Calculated properties

Formula; Space group; Theory; Calculated electronic band gap [eV]
W2NbCN2; P3m1, no. 156; PBEsol; 0.00
CaWO4; I41/a, no. 88; SCAN; 4.43